DFT results

Ru4Zn2SnGe (P4/mmm), Sb substituting for Sn, 1 in 4
functional: HSE06 hybrid DFT
substitution energy: -0.62 eV